With WC, we obtain for tetragonal indium gallium aluminum nitride (InGa3Al2N6) (space group P-4m2, no. 115) a volume of 11.9 Å3/atom.

With r²SCAN, we obtain for trigonal Ga2Al2N3As (space group P3m1, no. 156) (at a pressure of 5 GPa) a volume of 12.8 Å3/atom.